DFT results

TASK run on BaTiAs2O8 (space group P-3) finished: calculated energy band gap = 3.61 eV
hybrid DFT (HSE06) run on MgSr (space group Pm-3m, no. 221) finished: calculated energy band gap = 0.00 eV
DFT (LDA) run on Hf3Sn (space group Pm-3n, no. 223), with the lattice vectors of Ta3Sn finished: calculated energy band gap = 0.00 eV
HSE06+D3 run on AgNCO (space group Cmcm, no. 63), at a pressure of 8 GPa finished: calculated energy band gap = 2.84 eV
DFT-PBEsol run on PbNb6Se16 (space group Amm2, no. 38) finished: calculated energy band gap = 0.00 eV
hybrid DFT (HSE06) run on CsRbPb2Br6 (space group P4/mmm, no. 123) finished: calculated energy band gap = 2.30 eV
hybrid DFT (HSE06) run on Ba3RuFe2O9 (space group P-3m1, no. 164) finished: calculated energy band gap = 0.00 eV
DFT (LDA) run on TlInMnSnI6 (space group R3, no. 146) finished: calculated energy band gap = 0.59 eV
SOGGA run on Ag2CdS2 (space group P21/c) finished: calculated energy band gap = 0.23 eV
HSEsol run on Sr3TiGeO7 (space group I4mm, no. 107) finished: calculated energy band gap = 3.47 eV
HSE06+D3(BJ) run on ZrTiVS6 (space group Cm, no. 8), with the lattice vectors of ZrTiVSe6 finished: calculated energy band gap = 0.72 eV
hybrid DFT (HSE06) run on RbSeO2F (space group P21/m), -1.6% biaxial strain in the (001) plane finished: calculated energy band gap = 5.17 eV
HSE06@PBE run on GaAlN2 (space group Cm), -0.75% biaxial strain in the (100) plane finished: calculated energy band gap = 4.40 eV
HISS run on NpSO5, nanosheet, isotropic in-plane strain of +3.6% finished: calculated energy band gap = 4.03 eV
DFT (r2SCAN) run on InGa3Al4As8 (space group R3m, no. 160) finished: calculated energy band gap = 0.96 eV
evGW0@r2SCAN run on MgHgS2 (space group P3m1, no. 156) finished: calculated energy band gap = 1.99 eV
evGW0@r2SCAN run on downeyite (SeO2), uniaxial strain ∥ [100]: -3.6% finished: calculated energy band gap = 5.62 eV
r2SCAN+D3(BJ) run on Ti2Pt2Se5Te3 (space group P3m1, no. 156) finished: calculated energy band gap = 0.00 eV
r2SCAN+D3(BJ) run on Zr3SnSe6Te2 (space group P1), at 3 GPa finished: calculated energy band gap = 0.00 eV
hybrid DFT (HSE06) run on PdPt2CoGe2 (space group P-6m2, no. 187) finished: calculated energy band gap = 0.00 eV
vdW-DF2 run on Pd5AuGe3 (space group P6_3/mcm, no. 193), at a pressure of 2.5 GPa finished: calculated energy band gap = 0.00 eV
ωB97X run on CBr3F3Ge (space group C2/m), at 4 GPa finished: calculated energy band gap = 9.54 eV
DFT-PBEsol run on Ag2Zn5Al (space group I4/mmm), started as I4/mmm finished: calculated energy band gap = 0.00 eV
hybrid DFT (HSE06) run on Mn2Ni4PtPd (space group Pmmm, no. 47), (001) biaxial strain, ε = +2.25% finished: calculated energy band gap = 0.00 eV
r2SCAN+D3(BJ) run on PF3 (space group Ama2, no. 40) finished: calculated energy band gap = 6.18 eV
DD-PBE0 run on orthorhombic PbZrO3, (001) in-plane biaxial strain of +3%, no out-of-plane cell relaxation finished: calculated energy band gap = 3.97 eV
DFT-PBEsol run on LaCuAg3Si2 (space group Amm2, no. 38) finished: calculated energy band gap = 0.00 eV
hybrid DFT (HSE06) run on LaAu2GeSb (space group P4/nmm, no. 129) finished: calculated energy band gap = 0.00 eV
HSE06+D3(BJ) run on C6HF5O (space group Cc, no. 9) finished: calculated energy band gap = 4.33 eV
SCAN+rVV10 run on Ni6PtGe4 (space group P3m1, no. 156) finished: calculated energy band gap = 0.00 eV
DFT (r2SCAN) run on Cs2Rh2NiS4 (space group Cmme, no. 67), (001) in-plane biaxial strain of -2.4%, no out-of-plane cell relaxation finished: calculated energy band gap = 0.32 eV
hybrid DFT (HSE06) run on Cd3Se2Te (space group P31m, no. 157) finished: calculated energy band gap = 1.32 eV